Compound	Space group	System	Functional	Remark	Eb(solute–vacancy), with Eb > 0 for attraction [eV]
N3Nb4	No. 139	Ni diffusion via vacancies, occupying the Nb lattice site, associated with a missing Nb atom	r2SCAN	not checked against measurements	0.39
RhAl (rhodium aluminide)	No. 221	Cr diffusion via vacancies, occupying the Al lattice site, associated with a missing Al atom	r2SCAN	not checked against measurements	-0.07
NbSi2	P6222	Re migration by the vacancy mechanism, on Nb's site, paired with a vacancy of Nb	RPBE on r²SCAN geometries	not checked against measurements	0.34
CNTi2	No. 141	Be diffusion via vacancies, ordered-alloy cell, substitutional defect at Ti as a complex with a Ti monovacancy	r2SCAN	not checked against measurements	0.07